- elementary step CH3CC* → CH2CC* + H* at the Co/Si-terminated (100) surface of CoSi: r²SCAN+rVV10//rev-vdW-DF2 (remark: the same calculation in rev-vdW-DF2 missed its lab check; the slab's lower magnetic state isn't used) activation barrier from the adsorbed reactant 0.82 eV
- non-crystalline In–Ga–Zn oxide with [In]:[Ga]:[Zn] = 4:2:3, In atom (with a share of the trapped electrons; neighbours O at 2.09, 2.16 and 2.33 Å; nearest metal Zn at 2.63 Å; 4.2 Å from the defect) at interstitial H (charge -1; as a hydroxyl; nearest metals Ga at 2.2 Å, Zn at 2.2 Å, Ga at 2.5 Å, Zn at 2.6 Å and In at 3.1 Å): r²SCAN (remark: not checked against measurements; a learned potential made the glass; metals trap two of the electrons, and in HSE06 such forms are almost never as stable as charge +1; includes a lasting rearrangement of the glass; without the cell's charged background, about 0.2 eV higher per unit of positive charge; with the core hole its sign may differ) initial-state In 1s binding-energy shift (relative to its element's mean in the defect-free film) 0.58 eV, initial-state In 1s binding-energy shift (relative to the same atom without the defect) 0.35 eV